{"compound": "zinc-blende Ge0.5Si0.5", "space_group": "F-43m, No. 216", "system": "Cu substituting for Si", "method": "DD-RSH-CAM", "distance from the Cu atom to its nearest neighbour, Ge (charge +1) [Å]": 2.36, "displacement of the Cu atom from the lattice site (charge +1) [Å]": 0.09, "distance from the Cu atom to its nearest neighbour, Ge (charge 0) [Å]": 2.33, "displacement of the Cu atom from the lattice site (charge 0) [Å]": 0.02, "distance from the Cu atom to its nearest neighbour, Ge (charge -1) [Å]": 2.30, "displacement of the Cu atom from the lattice site (charge -1) [Å]": 0.01}